GeSiO$_4$ in Cmmm, (100) in-plane biaxial strain of +2%, no out-of-plane cell relaxation; rigid-ion Morse (force field); E$_{strained}$ − E$_{unstrained}$ 15.13 meV atom⁻¹; direction-averaged in-plane stress σ$_{ip}$ (positive for tension) 13.00 GPa
cubic perovskite rubidium tin triiodide; AM05; calculated band gap 0.32 eV
ZnCdSSe in P3m1; Stillinger-Weber (force field) (remark: without LO-TO splitting); ω$_{max}$(Γ) 425 cm⁻¹
Rh$_2$Ir in P$\bar{3}$m1, -0.8% (0001) biaxial strain; GGA-PBE; average volume per atom 14.1 Å³/atom
RuCuAl4 in P21/m; GGA-PBEsol; average volume per atom 15.9 Å³/atom
rock-salt silver monochloride in Fm$\bar{3}$m, with the lattice vectors of NaCl; GGA-PBE; mean NN distance 2.847 Å; Ag-site bond length averaged over the 6 nearest neighbours 2.847 Å
AlInScN$_3$ in P3m1, -1% (0001) biaxial strain; GGA-PBEsol; unit cell dimension a 3.091 Å; unit-cell edge length c 7.646 Å; crystal density 6.006 g/cm³; mean NN distance 2.159 Å; shortest Sc–neighbor distance in the first coordination shell 2.193 Å; maximum first-shell bond length around scandium 2.209 Å
Al$_9$Mn$_3$Ca in C2/m; GGA-PBE; unit cell dimension a 5.065 Å; cell parameter along the b axis 12.76 Å; unit-cell edge length c 6.760 Å; interaxial angle β in the conventional cell 111.2 deg
GaAlPSb in Pmm2, +1% biaxial strain in the (010) plane; GGA-PBEsol (remark: without LO-TO splitting); ω$_{max}$(Γ) 391 cm⁻¹
BiMnSbTe$_4$, 2D sheet, +1.2% equibiaxial in-plane strain; PBE+U; ionization potential (IP) 4.83 eV
Ni$_5$Pt$_4$Fe$_2$Mn in Pmm2, -1% (100) biaxial strain; DFT-LDA; average volume per atom 12.0 Å³/atom
SnHfO4 in Cmmm, on the lattice of SnGeO4; PET-MAD-S 1.6 (machine-learned potential) (remark: without LO-TO splitting); ω$_{max}$(Γ) 970 cm⁻¹